beta-lithium aluminide (space group No. 227), -0.75% biaxial strain parallel to (001) by DFT-PBEsol → volume per atom 16 Å³ per atom
CHf4N4Zr (space group No. 160) by DFT-PBEsol → ρ 12.49 g cm⁻³, average nearest-neighbour interatomic distance 2.253 Å, cell length a 3.201 Å, length of lattice vector c 39.24 Å, ⟨d_NN⟩ (Zr site, 6-fold coordination) 2.284 Å
Th2SbPTe2 (space group P-4m2), on the lattice of Th2AsPTe2 by LAK → DOS within ~0.2 eV of E_F 0.276 states/eV per atom
Ga3InS4 (space group No. 156) by PET-MAD-S 1.6+D3(BJ) (machine-learned potential) → volume per atom 22 Å³ per atom
AlAsIn3Sb3 (space group No. 6), +3.6% uniaxial deformation along [010] by MACE-MPA-0 (machine-learned potential) → elastic strain energy 6.376 meV/atom, uniaxial stress σ (positive in tension) 1.717 GPa
GeSi7C7Sn (space group P3m1), -0.5% uniaxial strain along [0001] by MACE-MPA-0 (machine-learned potential) → elastic strain energy 0.220 meV/atom, uniaxial stress σ (positive in tension) -1.154 GPa
Br2ClCsPb (space group No. 123), -2% biaxial strain parallel to (110) by AM05 (remark: without LO-TO splitting) → highest optical phonon frequency at Γ 183 1/cm
Cr2Na2O6Sn (space group No. 12) by PBE+U → volume per atom 12 Å³ per atom